When MnFeCoSn (space group F-43m) (-2.25% uniaxial strain along [110]) is calculated with LDA, the average DOS within approximately ±0.2 eV of the Fermi level is 0.881 states/eV per atom, the Fermi-surface average of v_F is 1.486 10⁵ m/s, the degree of spin polarisation around E_F is 66.79 % and the largest atomic spin magnetic moment is 2.705 Bohr magnetons.
We ran PBE on monoclinic Ag2CuIn3Sn2 (space group No. 6) (+2.25% shear strain between [010] and [100]) and found that its average DOS within approximately ±0.2 eV of the Fermi level is 0.377 states/eV per atom, its ΔE vs. the undeformed cell is 0.156 meV per atom and its shear stress component is 0.141 GPa.
We ran r²SCAN+rVV10 on orthorhombic Ag4Bi (space group No. 68) (at 1 GPa) and found that its average DOS within approximately ±0.2 eV of the Fermi level is 0.299 states/eV per atom.
When trigonal NbWS3Se (space group No. 156) is calculated with PBE+D3(BJ), the average DOS within approximately ±0.2 eV of the Fermi level is 0.454 states/eV per atom.
We ran rev-vdW-DF2 on hexagonal SbBN2 (space group No. 187) and found that its average DOS within approximately ±0.2 eV of the Fermi level is 0.422 states/eV per atom.
When trigonal Si2GeSn (space group No. 156) (-1.5% biaxial strain in the (0001) plane) is calculated with PBEsol, the average DOS within approximately ±0.2 eV of the Fermi level is 0.253 states/eV per atom, the ΔE vs. the undeformed cell is 4.430 meV per atom and the mean in-plane normal stress in the tension-positive convention is -1.889 GPa.
We ran r²SCAN+rVV10 on hexagonal Y3TiO6 (space group No. 189) (+2% biaxial strain in the (0001) plane) and found that its average DOS within approximately ±0.2 eV of the Fermi level is 0.380 states/eV per atom, its degree of spin polarisation around E_F is 76.10 % and its largest atomic spin magnetic moment is 0.663 Bohr magnetons.
We ran PBEsol on tetragonal RhCuAl4 (space group No. 123) (at 2.5 GPa) and found that its average DOS within approximately ±0.2 eV of the Fermi level is 0.461 states/eV per atom.
We ran r²SCAN on orthorhombic Si3GeGa2 (space group No. 22) and found that its average DOS within approximately ±0.2 eV of the Fermi level is 0.342 states/eV per atom.
When FeCo2CSn (space group P4/mmm) is calculated with PBEsol, the average DOS within approximately ±0.2 eV of the Fermi level is 0.792 states/eV per atom, the degree of spin polarisation around E_F is 4.19 % and the largest atomic spin magnetic moment is 1.205 Bohr magnetons.
When tetragonal PbBe2Ge2 (space group No. 129) is calculated with LDA (remark: doubtful: the k-mesh, or the interpolation on it, may be too coarse), the average DOS within approximately ±0.2 eV of the Fermi level is 0.218 states/eV per atom.
We ran r²SCAN on hexagonal ZnSiN2 (zinc silicon nitride) (space group No. 187) and found that its average DOS within approximately ±0.2 eV of the Fermi level is 0.253 states/eV per atom and its Fermi-surface average of v_F is 5.243 10⁵ m/s.